MACE-MPA-0 (machine-learned potential) predicts that CaTiNb2O8 (I-4m2) has an enthalpy of formation of -2.73 eV per atom.
PET-OMAD-S (machine-learned potential) gives CaB2Se4 (I4/m) an average volume per atom of 20.9 Å^3/atom.
r²SCAN predicts that Hf2W2N3 (Imm2) (-3% (010) biaxial strain, out-of-plane dimension fixed) has a DOS near E_F (about ±0.2 eV) of 0.429 states/eV per atom, an E(ε) − E(0) of 56.28 meV per atom and an average of the two in-plane principal stresses (tension taken as positive) of -27.20 GPa.
r²SCAN gives VWFe2Co8 (P-4m2) (remark: doubtful) an average volume per atom of 11.7 Å^3/atom.
GGA-PBEsol gives PbReF6 (R-3) a length of lattice vector a of 5.529 angstrom, a lattice parameter c of 15.65 angstrom, a crystallographic density D_x of 6.101 g cm⁻³ and a mean NN distance of 2.018 angstrom.
GGA-PBEsol predicts that Zn4SSe3 (Pc) has an average volume per atom of 21.6 Å^3/atom.
rev-vdW-DF2 gives CF4 (Cmc21) (at a pressure of 1 GPa) a calculated smallest valence-to-conduction band gap at the same k-point of 9.346 eV.
GGA-PBEsol gives Fe2Rh3Ge (P-3m1) a magnetization M of 1.26 μB/atom.
SCAN predicts that Ba2ZrPbO6 (P4/mmm) has a Voigt–Reuss–Hill shear modulus of 86.46 GPa, a Young's modulus (Voigt–Reuss–Hill average) of 216.6 GPa, an elastic modulus C11 of 283.1 GPa, an elastic modulus C12 of 78.29 GPa and an elastic modulus C13 of 79.19 GPa.
HSE predicts that Ti2AlRuN4 (P-6m2) has a min. optical phonon freq. at Γ (imag. as negative) of -342.6 cm-1.
optB86b-vdW gives HfMnCoPt (Pmmm) a magnetization M of 0.94 μB/atom.
GGA-PBEsol predicts that AlNiO3 (R3c) (constrained to the TiNiO3 lattice) has a magnetization M of 0.20 μB/atom.
r²SCAN0 predicts that Ba3MoS6 (C2/m) (remark: doubtful) has a calculated E_gap of 1.38 eV.
r²SCAN+D3(BJ) predicts that VZrPtS6 (P3m1) has a DOS near E_F (about ±0.2 eV) of 0.274 states/eV per atom, an electron spin polarization in an energy window around E_F of 74.72 % and a largest on-site spin moment of 1.329 μB.
SG4 gives V2Nb7 (C2/m) (at a pressure of 2 GPa) a DOS near E_F (about ±0.2 eV) of 1.539 states/eV per atom.
SevenNet-0 (machine-learned potential) gives Hf2RuPt (Pmmm) (remark: doubtful: it relaxed to a cell whose proportions differ from the given one's by over 8%) an enthalpy of formation of -0.89 eV per atom.
PBEsol+SOC gives Pd2CuGa (P4/mmm) (under biaxial strain of -0.8% in the (001) plane) a DOS near E_F (about ±0.2 eV) of 0.189 states/eV per atom and a Fermi velocity averaged over the Fermi surface of 5.962 10⁵ m/s.
DFT-LDA predicts that Cd3SbI3 (Pm-3m) has an average volume per atom of 29.9 Å^3/atom.
v2-sregTM gives VIr4Fe3 (I4/mmm) (remark: not the ground state) a DOS near E_F (about ±0.2 eV) of 1.005 states/eV per atom, an electron spin polarization in an energy window around E_F of -21.86 % and a largest on-site spin moment of 2.797 μB.
PBEsol+DMFT gives MoRuIrO6 (P-3m1) (at a pressure of 2 GPa) a highest long-lived on-site d-electron moment in the paramagnetic (PM) phase of 1.846 μB and a highest instantaneous on-site magnetic moment of the d electrons of 2.178 μB.
vdW-DF-C09 predicts that KYNb2O6 (I-42m) (constrained to the KLaNb2O6 lattice) has a calculated E_gap of 0.00 eV.
MACE-MPA-0 (machine-learned potential) predicts that Fe5Pt4Ni4 (I4/m) (at 4 GPa) has an average volume per atom of 12.8 Å^3/atom.
r²SCAN gives CoIrAl (F-43m) (uud state) a magnetization M of 0.25 μB/atom.
TPSS predicts that Hf2GeSiO8 (P2/m) (on the lattice of Hf2SnSiO8) has an effective mass of electrons of 0.39 m_0.